Calculated properties

compound, space group, system, method, remark, surface energy [J/m2]
ecandrewsite (ZnTiO3), -, "(10-11) surface plane, 8.4 Å film", r2SCAN meta-GGA, -, 1.27
orthorhombic SnSTe, #74, "(110) surface plane, 5.5 Å film", HSE06 hybrid DFT, doubtful: it includes the strain energy of another functional's geometry, 0.17
orthorhombic BaIr2In5, #71, "(100) surface plane, 6.5 Å film", HSE06 hybrid DFT, doubtful: it includes the strain energy of another functional's geometry, 0.90
trigonal Cr2Mn, #164, "(0001) surface plane, 12.2 Å film", HSE06 hybrid DFT, doubtful: it includes the strain energy of another functional's geometry, 3.55
orthorhombic ordered Mg0.5Hg0.5S, #26, "(010) surface plane, 21.0 Å film", SevenNet-0+D3(BJ) (machine-learned potential), -, 0.34
tetragonal YNiCuSi2, #119, "(100) surface plane, 7.9 Å film", DFT-LDA, doubtful: it includes the strain energy of another functional's geometry, 2.07
Mg2LaPt2, I4/mmm, "(100) surface, 4.1 Å film", N12, doubtful: it includes the strain energy of another functional's geometry, 1.18
trigonal MgCuAs, #156, "(11-20) surface plane, 8.2 Å film", MACE-MPA-0 (machine-learned potential), -, 0.68
orthorhombic MgNiO3, #62, "(001) surface plane, 7.3 Å film", PET-OMat-S (machine-learned potential), -, 1.04
orthorhombic SrMg2O3, #71, "(100) surface plane, 10.0 Å film", MACE-MPA-0 (machine-learned potential), -, 1.20
monoclinic InAuNiSn, #12, "(010) surface plane, 8.3 Å film", r²SCAN+rVV10, -, 1.26
tetragonal TbPd2Ge2, #139, "(100) surface plane, 8.4 Å film", PET-OMat-S (machine-learned potential), -, 1.13
orthorhombic ZrGe, #63, "(010) surface plane, 15.1 Å film", DFT (PBEsol), -, 1.65
tetragonal Ta2NbWC4, #99, "(110) surface plane, 8.8 Å film", PET-OMAD-S (machine-learned potential), -, 1.42
rhombohedral Y2SnN, #166, "(11-20) surface plane, 5.2 Å film", r2SCAN meta-GGA, -, 1.30
orthorhombic ordered Ga0.4Al0.6P0.8As0.2, #44, "(010) surface plane, 5.8 Å film", MS1, doubtful: the cell isn't fully relaxed, 0.97